Simulation summary

Formula  Symmetry  System  Functional  Remark  Result
monoclinic O$_2$Zr  P2$_1$/c  aluminum replacing zirconium ($\mathrm{Al_{Zr}}$), total spin moment of 1 μB in the 0 charge state and 0 μB in the -1 charge state  HSE06  the same atoms are lower as another defect; the host also self-traps holes; such energies were too low in their lab check  optical ionization energy (vertical) for hole detrapping from charge 0 2.38 eV
ferroelectric orthorhombic HfO$_2$  -  oxygen vacancy ($\mathrm{V_{O}}$), O sublattice position coordinated by 4 Hf atoms, mean separation 2.18 Å, total spin magnetization 1 μB (charge state -1), 0 μB (charge state -2)  r²SCAN  such energies were too low in their lab check  Franck-Condon photoionization energy for electron release from charge -2 0.96 eV; vertical emission energy for radiative hole capture at charge state -2 3.98 eV
β-N$_4$Si$_3$  -  germanium replacing silicon ($\mathrm{Ge_{Si}}$), total spin moment of 0 μB in the 0 charge state and 1 μB in the -1 charge state  DD-r²SCAN  one charge is never the lowest (negative U); such values missed their lab check  Franck-Condon photoionization energy for electron release from charge -1 2.46 eV; vertical emission energy for radiative hole capture at charge state -1 4.49 eV
low quartz (O$_2$Si)  -  arsenic-hydrogen pair ($\mathrm{As_{Si}}$–$\mathrm{H_{i}}$), total spin moment of 0 μB in the 0 charge state and 1 μB in the -1 charge state  r²SCAN  it has rearranged away from the named sites; one charge is never the lowest (negative U); such energies were too low in their lab check  Franck-Condon photoionization energy for electron release from charge -1 3.11 eV; vertical emission energy for radiative hole capture at charge state -1 3.50 eV
diamond cubic Si  -  sulfur-chlorine pair ($\mathrm{S_{Si}}$–$\mathrm{Cl_{i}}$), total spin moment of 0 μB in the +1 charge state and 1 μB in the 0 charge state  DD-r²SCAN  it has rearranged away from the named sites; such values missed their lab check  Franck-Condon photoionization energy for electron release from charge 0 0.71 eV; vertical emission energy for radiative hole capture at charge state 0 0.44 eV
GaInO$_4$Zn  P2/m  hafnium-vacancy pair ($\mathrm{Hf_{In}}$–$\mathrm{V_{O}}$), ordered cations, In-site coordination 6 O (2.19 Å mean) and O-site coordination 3 In + 1 Zn (2.12 Å mean), magnetic moment 1 μB at charge +2 and 0 μB at charge +1, metastable structure in charge state +2  HISS  one charge is never the lowest (negative U); the pair isn't bound at some charges; such values missed their lab check  Franck-Condon photoionization energy for electron release from charge +1 2.56 eV; vertical emission energy for radiative hole capture at charge state +1 1.48 eV